Calculated properties

According to RPBE ΔSCF on r2SCAN+rVV10 geometries, a surface Mo atom (bonded to 10 Mo, and to N of the adsorbate; 0.1 Å above the adsorbate-free surface's top heavy atom) beside intact adsorbed NMe3 on bare Mo(110) surface (adsorption density 0.89 nm⁻²) (remark: its lab check passed, but had no case like this) has an E_B(Mo 3d5/2) (E_F = 0, calibrated to one experimental line) of 227.79 eV and a Mo 3d5/2 core-level shift with respect to the substrate line of -0.10 eV. At the r2SCAN ΔSCF on HSE06+D3(BJ) geometries level, the mean line of the regular Mo atoms inside the monolayer MoS2 in a stack of h-BN on monolayer MoS2 (remark: one small model of the interface) shows a core-level Mo 3d5/2 binding energy (from the valence band maximum of monolayer MoS2, calibrated to one measured line) of 228.47 eV. According to r2SCAN ΔSCF on r2SCAN+rVV10 geometries, a Mo atom (in F5Mo; bonded to 5 F, and to C of the surface) of reacted MoF6 (split into CH3F5Mo (with CH3 from the slab, with no bond to the surface) and F (on Si)) on amorphous SiO2 with 2.1 OSiMe3 and 2.1 OH per nm² (adsorption density 0.69 nm⁻²) (remark: its lab check passed, but had no case like this; one small patch, and a learned potential made the glass; the surface is metastable, as it has a lower form; its calibration, in a metal, may not carry over; other products may be lower; less sure, as electrons probably drifted into a level that the hole pulls down; functionals disagree widely; less sure for a transition metal in a compound) has an E_B(Mo 3d5/2) (adsorbate-free surface E_vac = 0, calibrated to one experimental line) of 239.55 eV. At the r2SCAN ΔSCF on r2SCAN+rVV10 geometries level, a Mo atom (in Cl4Mo; bonded to 4 Cl, and to 2 O of the surface) of the adsorbed product of the step O-H* + MoCl5 → O-MoCl4* + HCl on hydroxylated (-111) face of monoclinic-phase HfO2 bearing 2.3 terminal and 2.3 bridging OH groups per square nanometer (adsorption density 0.76 nm⁻²) (remark: its lab check passed, but had no case like this; its calibration, in a metal, may not carry over; the product may have lower forms; about the mean of a spin-split line; functionals disagree widely; less sure for a transition metal in a compound) shows an E_B(Mo 3d5/2) (adsorbate-free surface E_vac = 0, calibrated to one experimental line) of 236.74 eV.